Simulation summary

LaIr$_2$Ga$_2$ (space group I4/mmm, No. 139), germanium-on-gallium substitution, 1 out of 10 by r2SCAN+SOC (remark: doubtful: it includes the strain energy of another functional's geometry) => substitutional energy -0.28 eV
2H-MoSe2 (space group P63/mmc), Pd substituting for Mo, 1 in 8 by PET-OMat-S+D3(BJ) (machine-learned potential) => substitutional energy 3.12 eV
Sn$_2$Ge$_3$Si$_3$ (space group Amm2, No. 38), aluminum-on-tin substitution, 1 out of 8 by optB88-vdW (remark: doubtful: it includes the strain energy of another functional's geometry) => substitutional energy -0.20 eV
Zr$_4$RuAlC$_2$ (space group P$\bar{6}$m2, No. 187), nitrogen-on-carbon substitution, 1 out of 8 by MS1 (remark: doubtful: it includes the strain energy of another functional's geometry) => substitutional energy -1.94 eV
Rb$_2$MgMnF$_6$ (space group Fm$\bar{3}$m, No. 225), gold-on-magnesium substitution, 1 out of 4 by HSE06 => substitutional energy 9.34 eV
SnGeO$_4$ (space group Cmmm, No. 65), gallium-on-germanium substitution, 1 out of 8 by r2SCAN => substitutional energy 1.21 eV
MgAl2O4 (space group Cmcm), As substituting for O (next to 4 Al), 1 in 40 by SCAN+rVV10 (remark: doubtful: it includes the strain energy of another functional's geometry) => substitutional energy 11.64 eV
VPd3 (space group Pm-3m), Pb substituting for V, 1 in 8 by r2SCAN (remark: not the ground state; doubtful) => substitutional energy -0.19 eV